Computed values

crystal & space group & case & theory & calculated E$_{g}$ [eV] \\
\hline
hexagonal Br$_{3}$HSi & P6$_{3}$ & at 2 GPa & vdW-DF-cx & 3.91 \\